First-principles data

When an In atom (neighbours O at 2.05, 2.11, 2.16, 2.18, 2.24 and 2.36 Å; nearest metal Zn at 2.98 Å; 4.3 Å from the defect) at interstitial H (charge 0; as H on metal; nearest metals Zn at 1.8 Å, Zn at 1.8 Å, Zn at 3.4 Å, Zn at 3.4 Å and Ga at 3.5 Å) in a-InGaZnO4 (low density, 5.53 g/cc) is calculated with LAK on r2SCAN geometries (remark: a learned potential made the glass; this form is never the stable one in HSE06), the site-projected s spin magnetisation (PAW sphere) is -0.001 electrons, the atomic p spin population (PAW sphere) is 0.000 electrons and the d-projected spin population within the atomic PAW sphere is 0.001 electrons.